First-principles data

RPBE gives hydrogen diffusing along a symmetric Σ3 (112)[1-10] tilt grain boundary in BCC tungsten (remark: the same calculation in r2SCAN missed its lab check) a ΔE$_{seg}$ (reference: most stable solute site in bulk W, negative = segregation favored) of -0.61 eV.
ωB97M-V/SMD//B3LYP-D4 with no outer waters gives Au(HSO$_{4}$)(H$_{2}$O)$_{3}$²⁺ (aq) (square planar, singlet, ligand bound by 1 sulfuryl O, protonated at sulfuryl O; ligand, in any protonation state: sulfate) an IAO charge on Au of 1.59 e, an intrinsic atomic orbital charge on the hydrogen sulfate ligand of -0.5 e, an average H2O ligand charge (IAO) of 0.30 e and an intrinsic atomic orbital (IAO) charge of the most positive hydrogen of 0.481 e.
RPBE//rev-vdW-DF2 gives SiH$_{3}$ on the Si-precovered (7.2 atoms nm⁻²), Si-terminated tetragonal WSi$_{2}$(112) surface (A = 1.24 nm²) (remark: the same calculation in rev-vdW-DF2 missed its lab check on clean surfaces; the surface itself rearranges) an E$_{f}$ (vs. SiH$_{4}$(g), H$_{2}$(g)) of -0.33 eV.
LAK with a full core hole on r²SCAN geometries gives an O atom (neighbours Ga at 1.94 Å (which has 5 O), Zn at 2.09 Å (4 O), In at 2.23 Å (6 O), In at 2.38 Å (6 O)) in amorphous In-Ga-Zn oxide (In:Ga:Zn = 1:2:1) (defect-free, quenched sample 7, 1 eV broadening, energy scale calibrated to ZnO's measured peak) (remark: such values missed their lab check; a learned potential made the glass) a rising-edge energy at 0.25 Mb in the O K-edge absorption spectrum of 531.73 eV, a spectral centroid E$_{c}$ of the oxygen K-edge absorption in the range 528 to 548 eV of 538.53 eV, a 1st peak energy in O K-XANES (of 3 peaks) of 533.6 eV, an energy position of oxygen K-edge XANES peak 2 of 3 of 538.0 eV and an O K-edge XAS peak energy E$_{peak}$ (3rd of 3) of 540.3 eV.
GGA-PBEsol predicts that the band of the Ru-N stretch of NH2 bonded to N and Ru (mixed with the skeletal bend at NH bonded to N and Ru; one mode per cell) at the reacting site after the step O-Ru(EtCp)* + N2H4 → O-Ru(NHNH2)* + EtCpH (earlier: Ru(EtCp)(dmpd) binds at O-H and loses dmpd as Hdmpd; dmpd = 2,4-dimethylpentadienyl) on α-cristobalite SiO2(101) with 4.9 single silanols per nm² (1.6 nm² cell) (remark: such values missed their lab check in r2SCAN+rVV10; the product may have lower forms; less sure, as it couples to atoms that were held) has a harmonic frequency of 459 1/cm.
HSE predicts that the zinc–zirconium complex (ZnAl–ZrAl) in alpha-aluminium oxide (charge -1, spin 1/2, about C1 symmetry, nucleus: O with 2 Al at 1.78 to 1.88 Å, 1 Zn at 1.95 Å and 1 Zr at 2.14 Å, 2.14 Å from the atom with the most spin) has an isotropic ¹⁷O hyperfine constant A$_{iso}$ of -7.54 MHz, a ¹⁷O anisotropic HFCC A$_{aniso}$ (A∥ = A$_{iso}$ + 2A_aniso) of -3.56 MHz, a ¹⁷O nuclear quadrupole coupling e²Qq/h of 2.50 MHz, an asymmetry of the EFG tensor of 0.55, a spin-up minus spin-down electron count in the atom's Voronoi cell of 0.039 electrons and an integrated s spin density inside the atomic PAW sphere of 0.001 electrons.
r²SCAN predicts that Ru on Co's site in Co (Fm-3m) (108-site supercell) has a μ(Ru) of 1.26 μ_B.
ωB97X-D3(BJ) predicts that the gas-phase ligand exchange SiH2Br2 + SiH4 → SiH3Br + SiH3Br has a ΔS$_{rxn}$ at 298 K and 1 bar of 10.6 J/(mol K) and a zero-point vibrational energy contribution to the heat of reaction of 2.1 kJ/mol.
PBEsol (partly with r²SCAN force constants) + T-matrix and Boltzmann transport gives a boron dopant on an oxygen site (BO) in bixbyite indium sesquioxide (q = +5, B relaxed into a vacancy–B_i-like complex, phonon–electron scattering omitted, n$_{def}$ = 1 × 10^20 cm^-3) (remark: the same calculation in r2SCAN missed its lab check on dopants that give free carriers; the defect's scattering is probably a little low) a lattice contribution to the thermal conductivity at 200 K of 11.5 W m-1 K-1, a lattice contribution to the thermal conductivity at 400 K of 6.48 W m-1 K-1 and a lattice contribution to the thermal conductivity at 600 K of 4.77 W m-1 K-1.
HSE06 on r²SCAN geometries gives a Ga atom (bonded to 4 O; 3.85 Å from the defect) at an O vacancy holding one H (charge -1; as H on metal; the missing O was bonded to 1 Ga and 3 Zn; nearest metals Zn at 1.6 Å, Zn at 2.2 Å, Zn at 2.2 Å, Ga at 2.3 Å and Zn at 3.3 Å) in a-Ga-Zn-O (cation ratio Ga:Zn = 1:5) (remark: such values missed their lab check; a learned potential made the glass; it may ionize in a larger cell; metals trap two of the electrons, and in HSE06 such forms are almost never as stable as charge +1) a gallium-71 quadrupolar coupling C_Q of -8.4 MHz.
r²SCAN gives the fluorine–scandium complex (FO–ScHf) in monoclinic hafnium dioxide (lowest-energy structure taken separately for each charge) (remark: the supercell may bias an open shell's anisotropy; not checked against measurements) a dE_f/dε_∥ ((001) biaxial strain, tension positive, charge state -1, E$_{F}$ = E$_{VBM}$) of -37 meV/% and a linear coefficient of E$_{f}$(ε) for uniaxial stress in the [100] direction, ε > 0 in tension, charge state -1, ε$_{F}$ at the VBM of -71 meV/%.
LAK on r²SCAN geometries gives an In atom (bonded to 6 O at 2.09 to 2.34 Å) in amorphous 3:1:1 indium-gallium-zinc oxide (pristine, quenched model 7) (remark: such values missed their lab check, which had only other elements; a learned potential made the glass) a ¹¹⁵In NMR quadrupolar coupling parameter C_Q of -176 MHz.
r²SCAN predicts that C on O's site next to Ti on Hf's site in HfZrO4 (Pc) (polar orthorhombic phase, Hf and Zr in alternate (001) planes, charge +2, at a 3-fold site of O, C1 symmetry, local vibrational mode: the only one) has a fractional contribution of the defect's carbon atom to the kinetic energy of the mode of 0.72, a normalized kinetic energy distribution (KED) weight in the mode for a neighboring O atom 1.46 Å away from the defect's C of 0.13, a normalized kinetic energy distribution (KED) weight in the mode for a neighboring O atom 1.47 Å away from the defect's C of 0.10 and a kinetic energy fraction of the mode localized on a Ti neighbor at 1.97 Å from the defect C of 0.02.
r²SCAN-D4/SMD//B3LYP-D4 predicts that the Si-N cleavage reaction in silicon nitride wet etching by aqueous HF$_{2}$⁻ (model cluster Si(NHSiH$_{3}$)(OH)$_{2}$-NHSiH$_{3}$) (etchant conc. 1 M, 3 added explicit waters, 2nd alternate to the lowest path located, associative type) (remark: this method missed its lab check; ωB97M-V's Si-N barriers are far below those from measured etch rates) has a largest free energy barrier at 25 °C measured from the reactants or any preceding minimum of 45.4 kJ/mol.
r²SCAN+rVV10 predicts that trisilylamine adsorbed on bare bixbyite Y2O3(111) (molecularly adsorbed at 0.52 per nm²) (remark: at best metastable, as a reacted form is lower in r2SCAN+rVV10) has a surface distortion energy of 0.79 eV, a deformation energy of the adsorbate of 2.55 eV, an interaction term of the adsorption energy, with adsorbate and surface in their deformed geometries of -5.38 eV and a non-local van der Waals contribution to the adsorption energy of -0.50 eV.
GGA-PBEsol predicts that argon at the coincidence-lattice interface of copper (111) with the (0001) face of β-phase Si$_{3}$N$_{4}$ (areal solute density 1/0.50 nm⁻², commensurate 9:1 surface cells, θ = 0°, ε(Si$_{3}$N$_{4}$) = -0.3%, -0.3%) (remark: the same calculation in r2SCAN missed its lab check; an idealized interface, with no sites tried inside the Si3N4; the conductor would break within itself first; the fracture surfaces are metastable) has a solute-induced change in the work of separation per solute atom in the Rice-Wang model, solute on the Cu side after fracture (negative = embrittling) of -3.69 eV.
PBEsol ΔSCF on r²SCAN+rVV10 geometries predicts that a surface Ti atom (bonded to 8 Si, and to N of the adsorbate; 0.1 Å above the adsorbate-free surface's top heavy atom) beside reacted HfCp(NMe2)3 (split into C6H18HfN3 (on Si and Ti) and C5H5 (on Ti)) on clean C54-TiSi$_{2}$(001) (surface coverage 0.64 nm⁻²) (remark: its lab check passed, but had no case like this; the thin slab distorts; the surface is metastable, as it has a lower form; other products may be lower) has a Ti 2p3/2 binding energy shift relative to the substrate peak of 0.56 eV.
LAK on r²SCAN geometries gives an O atom (bonded to 1 Ga and 3 Zn; 3.12 Å from the defect) at an O vacancy (charge 0; the missing O was bonded to 1 In and 3 Zn; nearest metals Zn at 1.5 Å, Zn at 1.6 Å, Zn at 1.6 Å, In at 2.4 Å and Zn at 3.6 Å) in amorphous In-Ga-Zn oxide (In:Ga:Zn = 1:1:4) (remark: such values missed their lab check; a learned potential made the glass) an oxygen-17 quadrupolar coupling C_Q of -2.09 MHz.
r²SCAN+rVV10 predicts that one He atom in amorphous SiOₓ with x = 1.5 (modelled as Si44O66) (at one cell's lowest site, centred 3.1 Å from the nearest atom of the undisturbed glass, closest contact He to O 3.11 Å, at rest) (remark: the glass is a bond-switching model) has an atoms-in-molecules (AIM) charge on helium of -0.01 e, a largest single-atom displacement of the glass network of 0.00 Å and a ΔE$_{strain}$ of the amorphous host of 0.00 eV.
r²SCAN gives the Ti_Hf substitution in the TiN(001)/amorphous HfO$_{2}$/TiN(001) sandwich (in the a-HfO$_{2}$ dielectric, 8.7 Å from the terminating plane of the electrode at interface 2, first shell of 6 O, density per area 8.6×10¹³ cm⁻²) (remark: one site in one model; not checked against measurements) a formation energy (E$_{F}$ = electrode Fermi level, μ_Ti and μ_Hf from hcp Ti and hcp Hf) of 0.95 eV.
ωB97M-V//ωB97X-D3(BJ) gives the gas-phase dissociative electron attachment e⁻ + ScH(NMe2)2 → Sc(NMe2)2⁻ + H (remark: not checked against measurements) a thermochemical threshold E$_{th}$(0 K) of 2.66 eV.
optB88-vdW//rev-vdW-DF2 predicts that the reaction SiCH3* → CH3* + Si* on Ni/Si-terminated NiSi(010) (axes b < a < c) (remark: not checked against measurements) has a ΔE of reaction with adsorbates at infinite separation of 0.06 eV.
optB88-vdW//rev-vdW-DF2 gives the reaction chd* → cyclo[CH2CHCHCHCHCH]* + H* on Ru(0001) precovered with 3.1 Me-amd per nm² (1.59 nm² cell, Me-amd: N,N'-dimethylacetamidinate, chd: 1,3-cyclohexadiene) (remark: the same calculation in rev-vdW-DF2 missed its lab check on clean surfaces' barriers; any barrier to entering the layer is left out) a transition-state energy referenced to the vapor-phase reactant of 0.42 eV.
r²SCAN gives a Ga atom (bonded to 4 O; 3.03 Å from the defect) at an O vacancy (charge +2; the missing O was bonded to 1 In and 3 Ga; nearest metals Ga at 2.2 Å, Ga at 2.3 Å, Ga at 2.3 Å, In at 2.7 Å and Ga at 3.0 Å) in a-In-Ga-O (cation ratio In:Ga = 1:1) (remark: not checked against measurements; a learned potential made the glass; without the cell's charged background, about 0.2 eV higher per unit of positive charge; with the core hole its sign may differ) an initial-state Ga 1s binding energy relative to the average for gallium in the defect-free film of 0.25 eV and a change in the atom's initial-state Ga 1s binding energy on introducing the defect of 0.25 eV.